{"formula": "InGaZnO4 in the amorphous phase", "case": "In atom (bonded to 6 O; 3.63 Å from the defect) at interstitial H (charge +1; as a hydroxyl; nearest metals Zn at 2.3 Å, In at 2.5 Å, In at 2.6 Å, Ga at 2.8 Å and Zn at 3.0 Å)", "xc": "LAK on r²SCAN geometries", "remark": "such values missed their lab check, which had only other elements; a learned potential made the glass", "C_Q(¹¹⁵In) [MHz]": 112}